Computed values

At the optB88-vdW level, Mg3ZnSe4 (Pm-3m) (remark: doubtful: the cell and its end members may not have kept one structure) shows an energy of mixing from MgSe and ZnSe in the Fm-3m structure of 9.813 meV/atom.